DFT results

We ran DFT-PBE on the (0001) facet of δ-Al3Ni2 (space group #164) (14.7 Å thick film) and found that its mean nearest-neighbour distance is 2.439 angstrom, its height difference between the highest and lowest nuclei in the film is 13.18 angstrom and its minimum nearest-neighbour distance is 2.424 angstrom.
We ran DFT-PBEsol on the (010) surface of W3MoSi8 (space group Immm) (11.7 Å film) and found that its mean nearest-neighbour distance is 2.551 angstrom, its height difference between the highest and lowest nuclei in the film is 10.25 angstrom and its minimum nearest-neighbour distance is 2.509 angstrom.
We ran DFT-PBE on the (11-20) facet of rhombohedral Cs2PtCl3I3 (space group #160) (8.0 Å thick film) and found that its mean nearest-neighbour distance is 2.743 angstrom, its height difference between the highest and lowest nuclei in the film is 7.580 angstrom and its minimum nearest-neighbour distance is 2.387 angstrom.
When the (001) facet of monoclinic CaMgO4 (space group #14) (7.8 Å thick film) is calculated with DFT-PBEsol, the mean nearest-neighbour distance is 1.724 angstrom, the height difference between the highest and lowest nuclei in the film is 6.201 angstrom and the minimum nearest-neighbour distance is 1.489 angstrom.
When the (11-20) facet of trigonal Ga2AlAs2Sb (space group #156) (4.2 Å thick film) is calculated with DFT-PBE, the mean nearest-neighbour distance is 2.474 angstrom, the height difference between the highest and lowest nuclei in the film is 2.974 angstrom and the minimum nearest-neighbour distance is 2.423 angstrom.
We ran DFT-PBEsol on a 2D sheet of Sb4SeSTe4 and found that its mean nearest-neighbour distance is 2.881 angstrom, its out-of-plane distance between the outermost atoms is 7.249 angstrom, its cell length a is 4.134 angstrom, its b is 7.167 angstrom, its mean nearest-neighbour (NN) distance of selenium for a coordination number of 3 is 2.806 angstrom and its mean nearest-neighbour (NN) distance of sulfur for a coordination number of 3 is 2.680 angstrom.
We ran PBE+D3(BJ) on a sheet of ZrCl (space group R-3m) (2 layers) and found that its mean nearest-neighbour distance is 2.628 angstrom, its out-of-plane distance between the outermost atoms is 14.74 angstrom and its average spacing between adjacent layers is 8.873 angstrom.
We ran DFT-PBE on the (110) facet of cubic AlN (space group #225) (7.2 Å thick film) and found that its mean nearest-neighbour distance is 1.970 angstrom, its height difference between the highest and lowest nuclei in the film is 5.684 angstrom and its minimum nearest-neighbour distance is 1.949 angstrom.
When a sheet of orthorhombic GeS (space group Pnma) (3 layers) is calculated with rVV10, the mean nearest-neighbour distance is 2.474 angstrom, the out-of-plane distance between the outermost atoms is 13.40 angstrom and the average spacing between adjacent layers is 5.382 angstrom.
We ran DFT-PBE on the (11-20) facet of CuPt-ordered InGaSb2 (9.1 Å thick film) and found that its mean nearest-neighbour distance is 2.731 angstrom, its height difference between the highest and lowest nuclei in the film is 7.741 angstrom and its minimum nearest-neighbour distance is 2.677 angstrom.
We ran DFT (LDA) on the (10-10) facet of rhombohedral NiPt (space group #166) (4.6 Å thick film) and found that its mean nearest-neighbour distance is 2.443 angstrom, its height difference between the highest and lowest nuclei in the film is 3.363 angstrom and its minimum nearest-neighbour distance is 2.409 angstrom.
We ran DFT-PBEsol on MgFe2O4 (space group Fd-3m) (remark: not the ground state) and found that its mean nearest-neighbour distance is 1.988 angstrom, its cell length a is 8.431 angstrom and its mean nearest-neighbour (NN) distance of magnesium for a coordination number of 4 is 1.973 angstrom. Experimentally, it has a = 8.36 Å (spinel, 298 K).
We ran DFT-PBEsol on the (100) facet of β-InGaO3 (6.4 Å thick film) and found that its mean nearest-neighbour distance is 1.913 angstrom, its height difference between the highest and lowest nuclei in the film is 4.285 angstrom and its minimum nearest-neighbour distance is 1.850 angstrom.
We ran DFT-PBEsol on a (110) film of LiCl (about 7 Å thick, with Ag for the outermost Li) and found that its mean nearest-neighbour distance is 2.535 angstrom, its out-of-plane distance between the outermost atoms is 5.802 angstrom and its first-neighbor distance from a substitutional site to the film's host atoms is 2.539 angstrom.
When the (100) facet of monoclinic Ti5C2N3 (space group #12) (6.7 Å thick film) is calculated with DFT-PBEsol, the mean nearest-neighbour distance is 2.001 angstrom, the height difference between the highest and lowest nuclei in the film is 6.027 angstrom and the minimum nearest-neighbour distance is 1.938 angstrom.
When the (110) facet of tetragonal MoB (5.5 Å thick film) is calculated with DFT-PBEsol, the mean nearest-neighbour distance is 2.038 angstrom, the height difference between the highest and lowest nuclei in the film is 4.361 angstrom and the minimum nearest-neighbour distance is 1.804 angstrom.
We ran DFT-PBEsol on the (11-20) facet of rhombohedral CuZn (space group #166) (3.9 Å thick film) and found that its mean nearest-neighbour distance is 2.497 angstrom, its height difference between the highest and lowest nuclei in the film is 2.657 angstrom and its minimum nearest-neighbour distance is 2.380 angstrom.
We ran DFT-PBE on a (0001) film of Co (about 10 Å thick, with Ir for the outermost Co) and found that its mean nearest-neighbour distance is 2.486 angstrom, its out-of-plane distance between the outermost atoms is 8.408 angstrom and its first-neighbor distance from a substitutional site to the film's host atoms is 2.608 angstrom.
We ran DFT-PBE on the (110) facet of cubic Li2PdAl (space group #216) (10.8 Å thick film) and found that its mean nearest-neighbour distance is 2.565 angstrom, its height difference between the highest and lowest nuclei in the film is 9.046 angstrom and its minimum nearest-neighbour distance is 2.494 angstrom.
When the (10-10) facet of trigonal CdMn3Te4 (space group #164) (3.7 Å thick film) is calculated with DFT-PBE (remark: not the ground state), the mean nearest-neighbour distance is 2.812 angstrom, the height difference between the highest and lowest nuclei in the film is 2.797 angstrom and the minimum nearest-neighbour distance is 2.765 angstrom.
When the (110) facet of tetragonal PtAu (space group #123) (12.1 Å thick film) is calculated with DFT-PBE, the mean nearest-neighbour distance is 2.821 angstrom, the height difference between the highest and lowest nuclei in the film is 10.24 angstrom and the minimum nearest-neighbour distance is 2.761 angstrom.
When the (110) facet of cubic ScAuGe (space group #216) (8.9 Å thick film) is calculated with DFT-PBE, the mean nearest-neighbour distance is 2.684 angstrom, the height difference between the highest and lowest nuclei in the film is 6.989 angstrom and the minimum nearest-neighbour distance is 2.639 angstrom.
When the (100) facet of tetragonal Na3In (space group #139) (9.7 Å thick film) is calculated with DFT-PBEsol, the mean nearest-neighbour distance is 3.244 angstrom, the height difference between the highest and lowest nuclei in the film is 7.700 angstrom and the minimum nearest-neighbour distance is 3.191 angstrom.
When a 2D sheet of α-PtO2 (space group #164) (3-layer) is calculated with r2SCAN+D3(BJ), the mean nearest-neighbour distance is 2.034 angstrom, the out-of-plane distance between the outermost atoms is 10.11 angstrom and the average spacing between adjacent layers is 4.116 angstrom.